Computed values

hydroxylated hexagonal La₂O₃(0001) surface with 10.0 OH/nm², reaction O-Zr(NEtMe)3* + H2O → O-Zr(NEtMe)2(OH)* + HNEtMe (co-reactant's ligand exchange; following O-H* + Zr(NEtMe)4 → O-Zr(NEtMe)3* + HNEtMe; the grafted Zr is bonded to one O and one OH of the surface), 1.20 nm² supercell
functional: r²SCAN+rVV10
remark: the saddle covers only a later part of the step
Bader net atomic charge on the reacting Zr atom, transition state: 2.57 e
Bader net atomic charge on the reacting N atom, transition state: -1.23 e

bare monoclinic ZrO2(001), etch step CH3Cl(g) → CH3 (on 1 O) + Cl (on 2 Zr) (CH3Cl breaking its C-Cl bond), 1.07 nm² cell
functional: r²SCAN+rVV10
remark: the surface is metastable, as it has a lower form
QTAIM charge of the reacting Zr atom in the transition state: 2.63 e
QTAIM charge of the reacting O atom in the transition state: -1.21 e
QTAIM charge of the reacting C atom in the transition state: 0.09 e
QTAIM charge of the reacting Cl atom in the transition state: -0.55 e

β-Si₃N₄(0001) with 6.0 surface NH₂ and 6.0 surface NH species per square nanometre, reaction N-Zr(NEtMe)3* + NH3 → N-Zr(NH2)(NEtMe)2* + HNEtMe (co-reactant's ligand exchange; following N-H* + Zr(NEtMe)4 → N-Zr(NEtMe)3* + HNEtMe; the grafted Zr is bonded to one NH and one NH2 of the surface), 1.50 nm² supercell
functional: r²SCAN+rVV10
Bader net atomic charge on the reacting Zr atom, transition state: 2.44 e
Bader net atomic charge on the reacting H atom, transition state: 0.49 e